DFT results

Calculations on rhombohedral Mg4TeSe3 (R3m) with hybrid DFT (HSE06) yield a calculated direct gap E_g^dir of 2.43 eV.
With hybrid DFT (HSE06), we obtain for Na2SnO2 (P-1) a calculated direct gap E_g^dir of 2.26 eV.
Calculations on KLiF2 (C2/c) with hybrid DFT (HSE06) yield a calculated direct gap E_g^dir of 8.80 eV.
With hybrid DFT (HSE06), we obtain for KUO3 (Pm-3m) a calculated direct gap E_g^dir of 3.77 eV.